compound	symmetry	case	lab value	method	remark	mean electron mass [electron masses]
Al1 In2 N3	No. 164	at p = 8 GPa	-	r²SCAN+rVV10	-	0.18
Cd1 Mg2 O4 Zn1	No. 99	-	-	AM05	-	0.25
SnSi4C7	P-6	-	-	PBE+D3(BJ)	doubtful: the gap is so narrow that the bands may be inverted	0.05
O2 Sn1 Zn1	No. 11	-	-	PBE+D3(BJ)	-	0.40
A-type La2O3	-	-	-	DFT (r2SCAN)	-	1.31
Ba2InSbTe5	Cmc21	-	-	DFT (PBEsol)	-	0.16
Na2SO4-V	-	biaxial ε∥ = +1.5%, (001) plane	-	DFT (r2SCAN)	-	0.53
ordered W0.5Mo0.5O3	-	sheet, in-plane uniaxial ε = +1%, ⊥ shortest lattice translation	-	DFT (PBEsol)	-	0.60
ordered Cd0.4Zn0.6S	No. 160	biaxial ε∥ = -3%, (11-20) plane	-	WC	-	0.16
Ge2 Hf1 O8 Zr1	No. 47	biaxial ε∥ = +2%, (001) plane	-	DFT (r2SCAN)	-	0.26
Bi1 F10 P1	No. 2	biaxial ε∥ = +2%, (010) plane	-	PBE+D3(BJ)	-	1.87
Cd2 Mg2 S1 Se1 Te2	No. 25	biaxial ε∥ = -0.5%, (001) plane	-	DFT (r2SCAN)	-	0.18
ordered K0.25Li1.75O	No. 215	-	-	PBE+D2	-	0.63
kyanite (Al2SiO5)	-	-	-	DFT (PBEsol)	-	0.40
ZrWO5	Pmn21	+3.6% biaxial strain in the (010) plane, other dimensions held	-	DFT (PBEsol)	-	0.64
SnO2	P6222	-	SnO2 (P42/mnm): electron mass 0.3 m_e (density-of-states)	MS2	-	0.35